First-principles data

GGA-PBE predicts that Sn at the Al position (Sn_Al) in Al2Cu in No. 164 (1 in 18) has a substitution energy E_sub of 1.00 eV.
HSE06@PBE predicts that wurtzite GeC in P63mc has a theoretical largest energy gap near the Fermi level of 3.176 eV and a theoretical energy gap between occupied and unoccupied states of 3.176 eV.
LAK predicts that BiSb3Se3Te3 in No. 8 (remark: doubtful: the gap is so narrow that the bands may be crossed or inverted) has a theoretical VBM–CBM gap of 0.13 eV.
PBEsol+D3(BJ) gives a two-dimensional crystal of Ga2SeS in No. 164 (1 layer) (remark: doubtful) an electron affinity χ of 3.85 eV.